Simulation summary

- clean Cu(111) surface, surface Cu atom (bonded to 9 Cu, and to Ta of the adsorbate; 0.1 Å above the adsorbate-free surface's top heavy atom) beside the adsorbed product of the step Ta(NMe2)5 → Ta(NMe2)4* + NMe2*, surface concentration Γ = 1.14 nm⁻²: RPBE ΔSCF on r2SCAN+rVV10 geometries (remark: its lab check passed, but had no case like this; the product may have lower forms) binding energy of the Cu 2p3/2 photoemission line (zero at the Fermi level, calibrated using one measured line) 932.56 eV, binding energy offset of the copper 2p3/2 photoemission peak from the substrate's own peak -0.25 eV